Computed values

Y2O3, (0001) film, about 10 Å thick by DFT-PBEsol → electron affinity 1.14 eV
trigonal WTaS4 in P-3m1, no. 164, neutral antisite S on the W sublattice, relative to the pure elements, supercell of 36 atoms by PBE+D3(BJ) → formation energy 5.83 eV
monoclinic Hg4Au3AgTe4I4 in Pm, no. 6 by PET-OMAD-S (machine-learned potential) → bulk modulus 26 GPa
rhombohedral ordered CdS0.5Se0.5 in R-3m, no. 166, S-site As, substituted fraction x = 1/7 by PBE+D3(BJ) (remark: doubtful: it includes the strain energy of another functional's geometry) → substitution energy 2.01 eV